compound	symmetry	case	method	result
W-Ru-Ag compound WRu2Ag	Ama2, No. 40	-	HSE06 hybrid DFT	volume 14.5 Å³/atom
1T-PtS2	P-3m1	-1.5% biaxial strain in the (10-10) plane	DFT-LDA	lowest optical-branch frequency at the BZ center (negative for an imaginary mode) 294.0 cm⁻¹